First-principles data

## ordered GeS0.375Se0.625 [No. 1], neutral S antisite on the Se site (site 3 of 4), 32-atom cell
GW (G₀W₀@r2SCAN) results
calculated widest gap near the Fermi level: 1.542 eV
calculated gap between filled and empty levels: 1.542 eV

## ordered NbW2.5Mo2.5 [No. 12], neutral missing Nb atom, 36-atom cell
PBEsol results
density of states within about 0.4 eV of the Fermi level: 0.561 states/eV per atom